First-principles data

With r2SCAN, we obtain for an O atom (neighbours Ga at 1.80 Å (which has 4 O), Ga at 1.90 Å (4 O), Zn at 2.01 Å (5 O); 3.42 Å from the defect) at an O vacancy holding two H (charge 0; as two H on metals; the missing O was bonded to 4 In; nearest metals In at 2.1 Å, In at 2.3 Å, In at 2.3 Å, In at 2.5 Å and Zn at 3.5 Å) in InGaZnO4 (amorphous, low density, 5.53 g/cm³) (remark: not checked against measurements; a learned potential made the glass; the structure isn't a minimum in HSE06; with the core hole its sign may differ) an initial-state O 1s core-level binding energy shift relative to the O average in the defect-free film of -0.16 eV and an initial-state ΔBE(O 1s) vs. the same atom without the defect of -0.45 eV.
Calculations on 4-layer MoS2 with AbA BcB AbA BcB stacking (sites lettered from the bottom, anions in capitals, doped by two symmetric gates, carriers at 300 K, atoms held fixed, steps are vacuum above minus below, each extrapolated to the plane midway between the outermost atoms) with r2SCAN+rVV10 (remark: this method missed its lab check) yield a Δφ (3×10¹³ electrons/cm²) of -14.5 mV.
With r2SCAN, we obtain for a Zn atom (bonded to 4 O at 1.96 to 2.09 Å) in a-InZnO (In:Zn = 1:2) (defect-free, quenched sample 1) (remark: such values missed their lab check; a learned potential made the glass) an electric quadrupole interaction constant C_Q(⁶⁷Zn) of 16.7 MHz and a quadrupole asymmetry parameter η of 0.39.
With r2SCAN+rVV10, we obtain for ZnMe2 adsorbed on bare C54-TiSi2(001) (coverage 0.64 per nm², intact) (remark: the thin slab distorts; the surface is metastable, as it has a lower form) an energy cost of deforming the surface to its adsorbed geometry of 0.37 eV, an adsorbate preparation energy of 0.86 eV, an adsorbate-slab interaction energy, excluding deformation energies of -3.27 eV and a non-local van der Waals contribution to the adsorption energy of -0.37 eV.
Calculations on a vacancy of O next to interstitial H in bixbyite In2O3 (Ia-3) (charge +1) with r2SCAN (remark: such values missed their lab check; the H fills the vacancy) yield an O 1s initial-state CLS (binding-energy scale, perfect-crystal reference) of one atom at a distance of 2.7 Å from the defect centre of 0.63 eV, an O 1s BE shift vs. the defect-free crystal in the initial-state approximation (single atom 2.8 Å from the defect centre, 3rd highest in value of 3 environments at this distance) of 0.42 eV, an initial-state O 1s core-level binding-energy shift relative to the perfect crystal, averaged over 2 atoms 2.8 Å from the defect center (2nd highest value among 3 site types at that distance) of 0.62 eV, an oxygen 1s initial-state core-level shift (CLS) in binding energy with respect to the pristine crystal, for the one atom with the highest value among 3 inequivalent types 2.8 Å from the center of the defect of 0.71 eV, an O 1s binding-energy shift from the defect-free crystal in the initial-state approximation (average of 3 atoms 3.2 Å from the defect center) of 0.38 eV and an O 1s initial-state CLS (binding-energy scale, perfect-crystal reference) of one atom at a distance of 3.3 Å from the defect centre of 0.44 eV.
With r2SCAN+rVV10, we obtain for one Cl2 molecule in reduced-density amorphous SiO2 (at one cell's lowest site, centred 3.24 Å from the nearest atom of the undisturbed glass, closest contact Cl to O 3.18 Å) (remark: not checked against measurements; the glass is a bond-switching model) a solution energy (relative to the free gas, negative if bound) of -0.48 eV and a zero-point vibrational energy (ZPVE) correction to the solution energy of 0.02 eV.
With HSE06, we obtain for the As_{O} defect in rock-salt MgO (charge +1, 2 unpaired electrons) a smallest eigenvalue of the on-site force-constant matrix of As of 15.0 eV/Å², an on-site IFC of As (intermediate axis) of 15.0 eV/Å² and an on-site spring constant k_max of arsenic in the direction of greatest stiffness of 21.1 eV/Å².
With ωB97M-V//r2SCAN+rVV10 with a CCSD(T) cluster correction, we obtain for the reaction BCl3(g) + H* → BCl2* + HCl(g) (exchange with a surface group; the two bonds swap partners) at a surface Si atom at a step's edge on Si(001)-(2×1)-H surface with SB steps (unrebonded) (4.73 nm² cell) (remark: not checked against measurements) a ΔE_ads before reaction (negative if bound) of -0.36 eV, a reaction energy after desorption of the gaseous product, relative to the separated reactants of 0.50 eV, an energy change from separated reactants to products still adsorbed on the surface of 0.28 eV and an energy required to desorb the gaseous product of 0.22 eV.
Calculations on heavily indium-doped germanium (Fd-3m, 3.12% of sites substituted, 1.4×10²¹ cm⁻³) (periodic array of neutral dopants, at the undoped r2SCAN lattice, no spin-orbit coupling, conduction band edge taken at L) with HSE06 on r2SCAN geometries (remark: this method missed its lab check) yield a shift of the absorption onset to higher energy on adding as many holes to the rigid bands of the undoped host of 0.883 eV, an optical mass m_opt of the pristine host in the rigid-band approximation (RBA) at equivalent hole doping of 0.318 m_0 and a rigid-band unscreened plasma energy of the pristine host at equal hole density of 2.44 eV.
With a collision-limit estimate on CCSD(T)//PBE0-D3(BJ) with Lindemann falloff, we obtain for the gas-phase reaction WCl4 → WCl3 + Cl (remark: not checked against measurements) a log10 of the upper-bound rate coefficient in s⁻¹ (300 °C, 100 Pa N2 buffer gas) of -16.2.
With RPBE on rescaled r2SCAN geometries, we obtain for a free-standing (10-10) nanofilm (thickness 1.41 nm) of hexagonal Ru (P63/mmc) (12 atomic layers, both faces Ru-terminated and cut 0.78 Å above the next layer) (remark: functionals differ widely on its moments) a N(E_F) of 1.27 states/(eV atom).
With r2SCAN-D4//ωB97X-D3(BJ), we obtain for gaseous RuHCl (name: chlorohydridoruthenium) (remark: a ground state's spin is unsure) a quintet-to-triplet electronic energy change of 0.09 eV.
Calculations on an In atom (bonded to 5 O; 3.33 Å from the defect) at an O vacancy (charge +2; the missing O was bonded to 1 In, 1 Ga and 2 Zn; nearest metals Zn at 2.0 Å, Zn at 2.3 Å, In at 2.6 Å, Ga at 2.6 Å and In at 3.3 Å) in amorphous In-Ga-Zn oxide (In:Ga:Zn = 3:1:2) with r2SCAN (remark: not checked against measurements; a learned potential made the glass; without the cell's charged background, about 0.2 eV higher per unit of positive charge; with the core hole its sign may differ) yield an initial-state In 1s core-level binding energy shift relative to the In average in the defect-free film of 0.10 eV and an initial-state ΔBE(In 1s) vs. the same atom without the defect of 0.08 eV.
Calculations on O_{i}–P_{Si} in beta-Si3N4 (P63/m) (charge -1, Cs symmetry, local vibrational mode: the highest of 2 found about its light atoms, mainly a stretch of P-O) with RPBE at r2SCAN's lattice (remark: may lie within the host's longitudinal optical band) yield a mode frequency (harmonic) of 1140 cm-1.
With r2SCAN + SOC, we obtain for Mg5In2 (Ibam) (r2SCAN structure, axes c < a < b) an average carrier speed at the Fermi level of 8.78 ×10⁵ m/s.
Calculations on SiH2F(a) → SiHF(a) + H(a) on the Mo(321) facet with harmonic transition-state theory on optB88-vdW//rev-vdW-DF2 (remark: the same calculation in rev-vdW-DF2 missed its lab check on barriers) yield a base-10 logarithm of the forward reaction rate constant in s⁻¹ at 200 °C of 12.8, a base-10 logarithm of the forward reaction rate constant in s⁻¹ at 300 °C of 12.9, a base-10 logarithm of the forward reaction rate constant in s⁻¹ at 400 °C of 13.0 and a log10 k_b (s⁻¹ per site, unit coverages) at 300 °C of 9.1.
With ωB97X-D3(BJ), we obtain for the transition state of the gas-phase ligand exchange Pt(CH3)2(cod) + BH3 → PtH(CH3)(cod) + BH2CH3 (singlet path; cod: 1,5-cyclooctadiene) a forming B–C bond length of 2.21 angstrom and a Mayer bond order of the forming B-C bond of 0.34.
Calculations on gaseous disilazane with binary-encounter-Bethe (BEB) theory on Hartree-Fock orbitals with an ωB97M-V threshold (remark: not checked against measurements) yield a k_iz (Maxwellian, T_e = 2 eV) of 2.2e-16 m³/s, a k_iz (Maxwellian, T_e = 3 eV) of 2e-15 m³/s, a k_iz (Maxwellian, T_e = 5 eV) of 1.4e-14 m³/s and a k_iz (Maxwellian, T_e = 10 eV) of 7.4e-14 m³/s.
With r2SCAN on r2SCAN+rVV10 geometries, we obtain for an N atom (in C4H12NSi; bonded to 2 C and Si; accepting an H bond from O) of the adsorbed product of the step O-H* + SiH2(NEt2)2 → O-SiH2(NEt2)* + HNEt2 on hydroxylated α-Al2O3(0001), with 15.3 bridging OH per nm² (coverage 0.73 per nm²) (remark: the product may have lower forms) a net Bader charge of the nitrogen atom in the ground state of -1.54 e, a Bader atomic charge q(N) in the core-hole final state, hole charge counted of -1.34 e and a gain in QTAIM electron population of the adsorbate due to the core hole (exaggerates the charge transfer) of 0.14.
Calculations on an isolated Ru adatom on Rh(111) under 1.5% biaxial tensile strain with PBEsol (remark: not checked against measurements; functionals disagree on its spin) yield a lowest hopping diffusion barrier of 0.343 eV.
Calculations on gaseous As(OH)3 (name: trihydroxyarsine) with ωB97M-V//ωB97X-D3(BJ) yield an O 2p contribution to the orbital from which the electron is removed in vertical ionisation of 49 %, an As 4p contribution to the orbital from which the electron is removed in vertical ionisation of 26 %, an As 4s contribution to the orbital from which the electron is removed in vertical ionisation of 19 % and an RMS radius of the orbital vacated by vertical ionization of 1.7 angstrom.
With scalar-relativistic CCSD(T), we obtain for an isolated pair of neutral Cr and La atoms (lowest electronic state found, relative to the separate atoms) (remark: not checked against measurements) a potential energy of interaction with the atoms 1.5 Å apart of 13.14 eV, a potential energy of interaction with the atoms 1.8 Å apart of 1.700 eV, a potential energy of interaction with the atoms 2 Å apart of -0.341 eV and a potential energy of interaction with the atoms 2.2 Å apart of -0.831 eV.
With ωB97M-V//ωB97X-D3(BJ), we obtain for gaseous RuF2Cl2 (name: dichlorodifluororuthenium) (remark: a ground state's spin is unsure) a Ru 4d contribution to the orbital from which the electron is removed in vertical ionisation of 59 %, a Cl 3p contribution to the orbital from which the electron is removed in vertical ionisation of 37 % and an RMS radius of the orbital vacated by vertical ionization of 1.6 angstrom.
With r2SCAN+rVV10//rev-vdW-DF2, we obtain for the surface reaction cyclo[CCCH2CH2CCCH2CH](a) → CCH2CH2CCCH2CHC(a) on the Ir(111) facet (remark: not checked against measurements) a ΔE_rxn (species adsorbed separately) of -0.93 eV.